First-principles data

bare W(110), reaction [C2H5O]* + Ru(EtCp)2 → EtCp* + [C2H5O]Ru(EtCp) (Ru(EtCp)2 = bis(ethylcyclopentadienyl)ruthenium) at a full inhibitor layer of ethanol (bound by EtOH → C2H5O* + ½ H2; 6.7 per nm²), 1.48 nm² cell by r2SCAN+rVV10 (remark: not checked against measurements; an inhibitor lifts off the surface, over an unknown barrier; from a constrained structure, not a true saddle) -> transition-state energy (relative to the separated reactants) 4.69 eV, activation barrier (from the adsorbed state) 5.34 eV
a-HfO2 (6.7 OH/nm²), reaction O-H* + MoO2Cl2 → O-MoO2Cl* + HCl at a full inhibitor layer of acetylacetone (enol) (bound by Hacac + OH* → C5H7O2* + H2O; 3.3 per nm²), 1.19 nm² surface unit cell by optB88-vdW//r2SCAN+rVV10 (remark: not checked against measurements; from a constrained structure, not a true saddle; one patch of a glass that a learned potential made) -> transition-state energy (relative to the separated reactants) 0.22 eV, activation barrier (from the adsorbed state) 0.99 eV, shift of the transition-state energy by the inhibitor (inhibited less uninhibited surface, each at its best site) 1.19 eV
dehydrated amorphous SiO2 with 1.4 free OH groups per nm² and strained, exposed Si atoms, reaction [C2H6N]* + MoCl5 → Cl* + [C2H6N]MoCl4 at a full inhibitor layer of (dimethylamino)trimethylsilane (bound by SiMe3(NMe2) → SiC3H9* + C2H6N*; 0.7 per nm²), 1.45 nm² surface unit cell by HSE06-D3(BJ)//r2SCAN+rVV10 (remark: not checked against measurements; one patch of a glass that a learned potential made; the slab has a lower form) -> transition-state energy (relative to the separated reactants) 0.61 eV, activation barrier (from the adsorbed state) 1.61 eV, reaction energy (from the separated reactants to the adsorbed products) -0.98 eV, reaction energy (from the separated reactants to the separated products) -0.29 eV
Ru(0001) (clean surface), reaction HfI4 → HfI3* + I* at a full inhibitor layer of trimethoxy(propyl)silane (bound by Si(nPr)(OMe)3 → SiC6H15O3* + ½ H2; 1.9 per nm²), less one molecule per cell,, 1.57 nm² surface unit cell by optB88-vdW//r2SCAN+rVV10 (remark: not checked against measurements; an unconfirmed saddle) -> transition-state energy (relative to the separated reactants) -4.24 eV, activation barrier (from the adsorbed state) 0.21 eV, shift of the transition-state energy by the inhibitor (inhibited less uninhibited surface, each at its best site) 0.40 eV
amorphous Si3N4 with 4.3×10¹⁴ cm⁻² NH2 and 4.3×10¹⁴ cm⁻² NH, reaction [C5H7O2]* + Mo(MeCp)(CO)2(NO) → [C5H7O2]Mo(MeCp)(CO)(NO)* + CO (Mo(MeCp)(CO)2(NO) = dicarbonyl(methylcyclopentadienyl)(nitrosyl)molybdenum) at a full inhibitor layer of acetylacetone (enol) (bound by Hacac + NH2* → C5H7O2* + NH3; 3.4 per nm²), 1.16 nm² surface unit cell by rev-vdW-DF2//r2SCAN+rVV10 (remark: not checked against measurements; from a constrained structure, not a true saddle; its edge-sharing tetrahedra may be unusually reactive; one patch of a glass that a learned potential made; the slab has a lower form) -> transition-state energy (relative to the separated reactants) 1.07 eV, activation barrier (from the adsorbed state) 1.63 eV
Si(100)-(2×1), with one H on each dimer atom, reaction Si-H* + Mo(PhEt)2 → Si-Mo(PhEt)(PhEt·H)* (Mo(PhEt)2 = bis(ethylbenzene)molybdenum), 1.18 nm² cell by rev-vdW-DF2//r2SCAN+rVV10 (remark: r2SCAN+rVV10 missed its lab check on barriers; a lower path may exist; a structure isn't fully relaxed; crowded by its periodic images; the saddle may be that of another motion) -> transition-state energy (relative to the separated reactants) 0.69 eV
a-Ta2O5 (4.7 OH/nm²), reaction O-H* + MoCl5 → O-MoCl4* + HCl at a full inhibitor layer of ethanol (bound by EtOH + OH* → C2H5O* + H2O; 4.7 per nm²), less one molecule per cell,, 1.27 nm² surface unit cell by optB88-vdW//r2SCAN+rVV10 (remark: not checked against measurements; a surface atom is drawn up, over an unknown barrier; one patch of a glass that a learned potential made; the slab has a lower form; the top may be a constrained point on the way into the layer) -> transition-state energy (relative to the separated reactants) -0.32 eV, shift of the transition-state energy by the inhibitor (inhibited less uninhibited surface, each at its best site) 1.79 eV
Mo(110) (clean surface), reaction Mo(NMe2)4 → Mo(NMe2)3* + NMe2* (Mo(NMe2)4 = tetrakis(dimethylamido)molybdenum) at a full inhibitor layer of acetic acid (bound by AcOH → C2H3O* + O* + ½ H2; 3.9 per nm²), less one molecule per cell,, 1.54 nm² surface unit cell by rev-vdW-DF2//r2SCAN+rVV10 (remark: not checked against measurements) -> transition-state energy (relative to the separated reactants) -0.98 eV, shift of the transition-state energy by the inhibitor (inhibited less uninhibited surface, each at its best site) 2.86 eV, reaction energy (from the separated reactants to the adsorbed products) -1.64 eV
a-Al2O3 (7.2 OH/nm²), reaction O-H* + MoOCl4 → O-MoOCl3* + HCl at a full inhibitor layer of acetylacetone (enol) (bound by Hacac + OH* → C5H7O2* + H2O; 3.6 per nm²), less one molecule per cell,, 1.11 nm² surface unit cell by r2SCAN+rVV10 (remark: not checked against measurements; from a constrained structure, not a true saddle; one patch of a glass that a learned potential made; the slab has a lower form) -> transition-state energy (relative to the separated reactants) -0.62 eV, activation barrier (from the adsorbed state) 0.14 eV, shift of the transition-state energy by the inhibitor (inhibited less uninhibited surface, each at its best site) 0.65 eV
a-TiO2 (4.1 OH/nm²), reaction O-H* + Hf(NMe2)4 → O-Hf(NMe2)3* + HNMe2 (Hf(NMe2)4 = tetrakis(dimethylamido)hafnium) at a full inhibitor layer of bis(dimethylamino)dimethylsilane (bound by SiMe2(NMe2)2 + H* → SiC4H12N* + C2H7N; 2.0 per nm²), 1.46 nm² surface unit cell by optB88-vdW//r2SCAN+rVV10 (remark: not checked against measurements; from a constrained structure, not a true saddle; one patch of a glass that a learned potential made; the true top may be higher) -> transition-state energy (relative to the separated reactants) -0.48 eV, activation barrier (from the adsorbed state) 0.68 eV, shift of the transition-state energy by the inhibitor (inhibited less uninhibited surface, each at its best site) 1.69 eV
hydroxylated monoclinic ZrO2 (-111) surface with a bridging OH density of 4.5 nm⁻², reaction O-H* + HfCl4 → O-HfCl3* + HCl at a full inhibitor layer of trimethoxy(propyl)silane (bound by Si(nPr)(OMe)3 + H* → SiC5H13O2* + CH4O; 2.3 per nm²), 1.33 nm² surface unit cell by ωB97M-V//r2SCAN+rVV10 (remark: not checked against measurements; other bonds change too) -> transition-state energy (relative to the separated reactants) 0.33 eV, activation barrier (from the adsorbed state) 0.77 eV, shift of the transition-state energy by the inhibitor (inhibited less uninhibited surface, each at its best site) 2.73 eV, reaction energy (from the separated reactants to the adsorbed products) 0.24 eV, reaction energy (from the separated reactants to the separated products) -0.40 eV
amorphous silicon oxycarbide with 9% C and no H (modelled as Si42C10O64), reaction Si-O + HF → Si-F + H-O of one molecule with one Si-O bond, at one 1.6 Å bond picked as typical, with the attacked Si bonded to 3 O and 1 C, and the leaving O to 2 Si at an angle of 131° to the bond by rev-vdW-DF2 on r2SCAN+rVV10 geometries (remark: barely checked against measurements; the glass is a bond-switching model; probably about 0.2 eV too low, to judge by coupled cluster on molecules; the attacked bond doesn't fully break; a higher saddle may lie on the way) -> transition-state energy (relative to the free gas and the empty glass) 1.06 eV, activation barrier (from the molecule's lowest state beside the bond) 1.43 eV
Cu2O(100) with bridging OH at an areal density of 5.6/nm², standing in for copper's native oxide, reaction HfCl4 → HfCl3* + Cl* at a full inhibitor layer of 3-hexyne (bound by hexyne + H* → C6H11*; 2.8 per nm²), less one molecule per cell,, 1.43 nm² surface unit cell by rev-vdW-DF2//r2SCAN+rVV10 (remark: not checked against measurements; from a constrained structure, not a true saddle) -> transition-state energy (relative to the separated reactants) -0.86 eV, activation barrier (from the adsorbed state) 0.10 eV, shift of the transition-state energy by the inhibitor (inhibited less uninhibited surface, each at its best site) -0.05 eV
a-SiCN:H with 39 at.% H (modeled as Si36N22C28H54), reaction Si-H + H2S → Si-SH + H2 of one molecule with one Si-H bond, at one 1.49 Å bond picked as typical, with the attacked Si bonded to H at 1.49, N at 1.73, N at 1.78 and C at 1.95 Å, and the leaving H to 1 Si by rev-vdW-DF2 on r2SCAN+rVV10 geometries (remark: barely checked against measurements; the glass is a bond-switching model; probably about 0.2 eV too low, to judge by coupled cluster on molecules) -> transition-state energy (relative to the free gas and the empty glass) 1.73 eV, activation barrier (from the molecule's lowest state beside the bond) 2.21 eV
Pt(111) (clean surface), reaction MoO2Cl2 → MoO2Cl* + Cl* at a full inhibitor layer of 3-hexyne (bound by hexyne → C6H9* + ½ H2; 3.0 per nm²), less one molecule per cell,, 1.67 nm² surface unit cell by r2SCAN+rVV10 (remark: not checked against measurements; from a constrained structure, not a true saddle) -> transition-state energy (relative to the separated reactants) -1.38 eV, activation barrier (from the adsorbed state) 0.16 eV, shift of the transition-state energy by the inhibitor (inhibited less uninhibited surface, each at its best site) 0.21 eV
amorphous phase of ZrSiO4, reaction Zr-O + H2O → Zr-OH + H-O of one molecule with one Zr-O bond, attack at the Zr of one ZrO7 unit, on a typical 2.23 Å bond whose leaving O is shared by 4 Zr at 97°, 109° and 140° to it by r2SCAN on r2SCAN+rVV10 geometries (remark: barely checked against measurements; a learned potential made the glass; other bonds change too; probably about 0.2 eV too low, to judge by coupled cluster on molecules; the search is unsure in glasses with a metal; the attacked bond doesn't fully break) -> transition-state energy (relative to the free gas and the empty glass) 1.25 eV
bare TiN(100) surface, reaction MoOCl4 → MoOCl3* + Cl* at a full inhibitor layer of butanethiol (bound by BuSH → C4H9S* + ½ H2; 5.6 per nm²), less one molecule per cell,, 1.78 nm² surface unit cell by optB88-vdW//r2SCAN+rVV10 (remark: not checked against measurements; from a constrained structure, not a true saddle; the inhibitors move aside, over an unknown barrier; the reference layer relaxed to a lower form; the top may be a constrained point on the way into the layer) -> transition-state energy (relative to the separated reactants) -1.09 eV, shift of the transition-state energy by the inhibitor (inhibited less uninhibited surface, each at its best site) 3.67 eV
carbon-doped oxide (SiCOH) with one CH3 per Si (amorphous Si22C22O33H66 model), reaction Si-O + H2O → Si-OH + H-O of one molecule with one Si-O bond, a single typical 1.62 Å bond between the attacked Si (bound to 3 O, 1 C) and the leaving O (bound to 2 Si, bond angle 168°) by rev-vdW-DF2 on r2SCAN+rVV10 geometries (remark: barely checked against measurements; the glass is a bond-switching model; probably about 0.2 eV too low, to judge by coupled cluster on molecules) -> transition-state energy (relative to the free gas and the empty glass) 1.18 eV, activation barrier (from the molecule's lowest state beside the bond) 1.30 eV
Cu(111) (clean surface), reaction Ru(tmm)(CO)3 → Ru(tmm)(CO)2* + CO* (Ru(tmm)(CO)3 = tricarbonyl(trimethylenemethane)ruthenium) at a full inhibitor layer of aniline (bound by aniline → C6H6N* + ½ H2; 5.4 per nm²), 1.48 nm² surface unit cell by r2SCAN+rVV10 (remark: not checked against measurements; a higher saddle may lie on the way; a surface atom is drawn up, over an unknown barrier; an unconfirmed saddle) -> transition-state energy (relative to the separated reactants) 2.06 eV, activation barrier (from the adsorbed state) 2.43 eV, shift of the transition-state energy by the inhibitor (inhibited less uninhibited surface, each at its best site) 2.82 eV
amorphous SiOCN with 11% H (modelled as Si40O40N18C10H14), reaction Si-C + HF → Si-F + H-C of one molecule with one Si-C bond, at one 1.84 Å bond picked for a low transition state, with the attacked Si bonded to 2 O, 1 N and 1 C, and the leaving C to 4 Si at angles of 96°, 103° and 119° to the bond by r2SCAN+rVV10 (remark: barely checked against measurements; the glass is a bond-switching model; other bonds change too; probably about 0.2 eV too low, to judge by coupled cluster on molecules; the highest of 2 saddles; the H passes by way of another atom; a higher saddle may lie on the way) -> transition-state energy (relative to the free gas and the empty glass) 0.82 eV, activation barrier (from the molecule's lowest state beside the bond) 1.34 eV
amorphous sp²-bonded BN, reaction B-N + H2 → B-H + H-N of one molecule with one B-N bond, at one 1.44 Å bond picked as typical, with the attacked B bonded to 3 N, and the leaving N to 3 B at angles of 110° and 119° to the bond by rev-vdW-DF2 on r2SCAN+rVV10 geometries (remark: barely checked against measurements; the glass is a bond-switching model; other bonds change too; probably about 0.2 eV too low, to judge by coupled cluster on molecules) -> transition-state energy (relative to the free gas and the empty glass) 1.97 eV, activation barrier (from the molecule's lowest state beside the bond) 2.02 eV
a-SiC:H (42 at.% H, Si40C44H60), reaction Si-CH3 + NH3 → Si-NH2 + CH4 of one molecule with one Si-CH3 bond, average of 3 typical bonds by PBE0-D3(BJ) on r2SCAN+rVV10 geometries (remark: barely checked against measurements; the glass is a bond-switching model; probably about 0.2 eV too low, to judge by coupled cluster on molecules) -> transition-state energy (relative to the free gas and the empty glass) 2.62 eV, activation barrier (from the molecule's lowest state beside the bond) 2.62 eV
amorphous WO3 slab with a surface OH density of 4.1 per nm², modeling the native oxide on tungsten, reaction O-[C3H9Si]* + HfCl4 → O-HfCl3* + [C3H9Si]Cl at a full inhibitor layer of (dimethylamino)trimethylsilane (bound by SiMe3(NMe2) + H* → SiC3H9* + C2H7N; 2.7 per nm²), 1.46 nm² surface unit cell by rev-vdW-DF2//r2SCAN+rVV10 (remark: not checked against measurements; from a constrained structure, not a true saddle; one patch of a glass that a learned potential made) -> transition-state energy (relative to the separated reactants) 1.89 eV, activation barrier (from the adsorbed state) 2.23 eV